Simulation summary

Formula & Symmetry & Functional & Remark & Result \\
\hline
face-centered cubic barium & - & PET-OMat-S (machine-learned potential) & - & elastic constant C11 7.73 GPa; elastic constant C12 7.57 GPa; elastic constant C44 7.69 GPa \\
Pd2Ag3 & P4/mmm & PET-OMat-S (machine-learned potential) & - & elastic constant C11 107.6 GPa; elastic constant C12 116.4 GPa; elastic constant C13 107.2 GPa; elastic constant C33 121.4 GPa; elastic constant C44 68.62 GPa \\
TiIrO$_3$ & R3c & SevenNet-l3i5 (machine-learned potential) & - & elastic constant C11 229.1 GPa; elastic constant C12 315.2 GPa; elastic constant C13 251.3 GPa; elastic constant C33 364.0 GPa; elastic constant C44 -24.89 GPa \\
NiPt & Pm-3m & SevenNet-l3i5 (machine-learned potential) & doubtful: the cell is unstable against strain in DFT & elastic constant C11 160.6 GPa; elastic constant C12 215.4 GPa; elastic constant C44 133.1 GPa \\
LiAgCl$_2$ & R$\bar{3}$m & PBE+D3 & - & elastic constant C11 35.64 GPa; elastic constant C12 11.25 GPa; elastic constant C13 14.80 GPa; elastic constant C33 130.4 GPa; elastic constant C44 -4.27 GPa \\
AuHg$_3$ & Pm$\bar{3}$m & PBEsol & doubtful: the cell is unstable against strain in DFT & elastic constant C11 82.52 GPa; elastic constant C12 71.39 GPa; elastic constant C44 -19.95 GPa \\
SrAl$_2$TiO$_6$ & P4/mmm & rigid-ion Morse (force field) & - & elastic constant C11 207.1 GPa; elastic constant C12 224.1 GPa; elastic constant C13 131.5 GPa; elastic constant C33 314.6 GPa; elastic constant C44 36.40 GPa \\
NiCuAl$_2$ & P4/mmm & EAM (force field) & doubtful: it relaxed to a cell whose proportions differ from the given one's by over 8% & elastic constant C11 93.47 GPa; elastic constant C12 9.29 GPa; elastic constant C13 78.24 GPa; elastic constant C33 149.4 GPa; elastic constant C44 42.61 GPa \\